Simulation summary

Compound & Space group & System & Functional & Remark & Isotropic ²⁷Al HFCC [MHz] & ²⁷Al anisotropic hyperfine constant b (A∥ = a + 2b) [MHz] \\
\hline
alpha-Al$_{2}$O$_{3}$ & No. 167 & (Ca$_{\mathrm{Al}}$–Y$_{\mathrm{Al}}$) defect complex, charge 0, spin 1/2, about C1 symmetry, nucleus: Al with 6 O at 1.81 to 1.98 Å, 1.96 Å from the atom with the most spin & PBEsol on HSE06 geometries & the isotropic part lacks core polarization & -13.1 & -0.52 \\
wurtzite AlN & P63mc & Mo on Al's site, charge +1, spin 1, about C3v symmetry, nucleus: Al with 4 N at 1.86 to 1.92 Å, 3.0 Å from the atom with the most spin, mean of 3 alike & PBEsol on HSE06 geometries & the isotropic part lacks core polarization & 18.3 & 1.05 \\